{"formula": "C15 ZrZn₂", "expt.": "formation enthalpy = -148 kJ/mol (298 K)", "xc": "r2SCAN", "formation energy from the elements [eV/atom]": -0.37}
{"formula": "tetragonal Ag₂MnGaS₄", "sg": "I4̄, no. 82", "xc": "r2SCAN", "formation energy from the elements [eV/atom]": -0.59}
{"formula": "orthorhombic ordered Hf₂.₅Zr₁.₅N", "sg": "Ibam, no. 72", "xc": "r2SCAN", "formation energy from the elements [eV/atom]": -0.73}
{"formula": "rhombohedral Ti₂V₃Co", "sg": "R3̄m, no. 166", "xc": "r2SCAN", "formation energy from the elements [eV/atom]": -0.12}
{"formula": "cubic InV₄Te₈", "sg": "F4̄3m, no. 216", "xc": "r²SCAN+rVV10", "formation energy from the elements [eV/atom]": -0.52}
{"formula": "LaNiGa3", "sg": "I4mm", "xc": "r2SCAN", "formation energy from the elements [eV/atom]": -0.67}
{"formula": "orthorhombic NiPd₃", "sg": "Cmcm, no. 63", "xc": "r2SCAN", "formation energy from the elements [eV/atom]": 0.01}
{"formula": "cubic VRh₂Zn", "sg": "Fm3̄m, no. 225", "xc": "r2SCAN", "formation energy from the elements [eV/atom]": -0.49}
{"formula": "monoclinic La₄CoRu", "sg": "P2₁/c, no. 14", "xc": "r2SCAN", "formation energy from the elements [eV/atom]": -0.13}
{"formula": "rhombohedral Gd₆PoO₁₂", "sg": "R3̄, no. 148", "xc": "r2SCAN", "formation energy from the elements [eV/atom]": -3.19}
{"formula": "monoclinic LiHgPd₂F₈", "sg": "C2/m, no. 12", "xc": "r2SCAN", "formation energy from the elements [eV/atom]": -1.73}
{"formula": "orthorhombic Y₃Au₂Zn₃", "sg": "Cmcm, no. 63", "xc": "r2SCAN", "formation energy from the elements [eV/atom]": -0.64}
{"formula": "tetragonal FePd₉Al₂", "sg": "P4/mmm, no. 123", "xc": "r2SCAN", "formation energy from the elements [eV/atom]": -0.45}
{"formula": "YNiAu", "sg": "C2/m", "xc": "r2SCAN", "formation energy from the elements [eV/atom]": -0.62}
{"formula": "monoclinic K₃AsBr₆", "sg": "P2₁/c, no. 14", "xc": "r²SCAN+rVV10", "formation energy from the elements [eV/atom]": -1.37}
{"formula": "monoclinic ordered Sn₃AsTe₁.₅Se₀.₅", "sg": "C2/m, no. 12", "xc": "r²SCAN+rVV10", "formation energy from the elements [eV/atom]": -0.21}